| Compound | System | Theory | Remark | Reverse barrier (from the adsorbed products) [eV] |
|---|---|---|---|---|
| amorphous Si₂N₂O with 1.7 × 10¹⁴ NH₂/cm², 3.4 × 10¹⁴ OH/cm² and 3.4 × 10¹⁴ NH/cm² | etch step (*NH)(*O)SiF2 + HF(g) + H2O(g) → (*O)SiF3···*NH2 + H2O(g) (HF adding across the Si-N back bond, with H2O as the proton's relay; once the site has reacted with 1 HF), at the Si that starts bonded to F at 1.58, F at 1.60, O at 1.62 and N at 1.68 Å, 1.18 nm² cell | rev-vdW-DF2//r2SCAN+rVV10 | r2SCAN+rVV10 missed its lab check on barriers; a lower path may exist; its edge-sharing tetrahedra may be unusually reactive; one patch of a glass that a learned potential made; one site of one small amorphous model; other bonds change too; the surface is metastable, as it has a lower form | 1.37 |